{"formula": "PdNbSe", "sg": "P213", "xc": "GGA-PBEsol", "electronic DOS in a window of about ±0.4 eV centered on the Fermi energy [states/eV per atom]": 0.990}
{"formula": "Fe5CoGa2", "sg": "Pbam", "case": "uniaxial strain ε = -1% along [100]", "xc": "GGA-PBEsol", "electronic DOS in a window of about ±0.4 eV centered on the Fermi energy [states/eV per atom]": 0.757, "spin polarization around the Fermi energy [%]": -50.96, "maximum local spin moment [Bohr magnetons]": 2.407, "energy relative to the unstrained structure [meV atom⁻¹]": 0.647, "uniaxial stress σ (positive in tension) [GPa]": -1.817}